Simulation summary

Within r2SCAN-D4//ωB97X-D3(BJ), the gas-phase dissociative ionization e⁻ + SiCl2(OMe) → SiCl(OMe) + Cl⁺ + 2 e⁻ (remark: not checked against measurements) is found to have a thermochemical threshold energy at 0 K of 16.03 eV.
the gas-phase dissociative ionization e⁻ + MnCl(CO)2 → Mn(CO)2 + Cl⁺ + 2 e⁻ was studied in B2GP-PLYP-D3(BJ)//ωB97X-D3(BJ) (remark: not checked against measurements; spin-contaminated), where its thermochemical threshold energy at 0 K equals 16.75 eV.